DFT results

Sc₄SiS₂ (Cmc2₁, No. 36), spin-orbit: if heavy
functional: DFT (r2SCAN)
logarithmic average phonon frequency ω_log in r2SCAN, including any spin-orbit correction: 19.6 meV
intrinsic London penetration depth from r²SCAN, with any correction for spin-orbit coupling: 105 nm
intrinsic coherence length ξ0 (r²SCAN, SOC-corrected where applicable): 1090 nm
λ⟨ω²⟩: 225 meV²

ZnMg₃Te₄ (P4̄3m, No. 215)
functional: DFT (r2SCAN)
theoretical density: 4.15 g/cm³
E_compound − E_competing phases: 15 meV/atom
cohesive energy Ec: 2.88 eV per atom

Zn₂TeS (I4̄2d, No. 122)
functional: r2SCAN+rVV10
theoretical density: 5.15 g/cm³
E_compound − E_competing phases: 37 meV/atom
cohesive energy Ec: 2.94 eV per atom

MgAg₂GeTe₄ (I4̄2m, No. 121)
functional: HSE06 with spin-orbit coupling
calculated band gap: 0.54 eV